DFT results

diffusion of F along the (20-21)[1-210] symmetric tilt GB in hcp Ru was studied in RPBE (remark: the same calculation in r2SCAN missed its lab check), where its E(substitutional F) − E(most stable F state there) equals 0.00 eV, its substitutional fluorine–ruthenium vacancy pair energy relative to the most stable fluorine state there equals 0.98 eV and its energy of F in the interstitial position above its ground-state configuration there equals 1.38 eV.

Within DFT-r2SCAN, F diffusion along the fcc Al Σ3[1-10](112) STGB (remark: this method missed its lab check) is found to have an E(substitutional F) − E(most stable F state there) of 0.00 eV, a substitutional fluorine–aluminum vacancy pair energy relative to the most stable fluorine state there of 0.22 eV and an energy of F in the interstitial position above its ground-state configuration there of 0.04 eV.

F diffusion along the coincidence interface of Cu(111) with bcc Ta(110) (matched at 14:10 surface cells, rotated by 10.2°, Ta strained by 3.1% and -2.7%) was studied in DFT-r2SCAN (remark: this method missed its lab check; an idealized interface), where its E(substitutional F) − E(most stable F state there) equals 0.32 eV, its substitutional fluorine–copper vacancy pair energy relative to the most stable fluorine state there equals 0.10 eV and its energy of F in the interstitial position above its ground-state configuration there equals 0.00 eV.